{"compound": "InGaZnO4 (amorphous, quench rate = 270 K/ps)", "system": "O atom (bonded to 1 In, 1 Ga and 2 Zn; 2.81 Å from the defect) at an O vacancy holding one H (charge +1; as H on metal; the missing O was bonded to 1 In, 1 Ga and 2 Zn; nearest metals Ga at 1.9 Å, Zn at 2.0 Å, In at 2.1 Å, Zn at 2.6 Å and Ga at 3.5 Å)", "method": "HSE06 on r2SCAN geometries", "remark": "such values missed their lab check; a learned potential made the glass", "quadrupole coupling C_Q of ¹⁷O [MHz]": -3.42}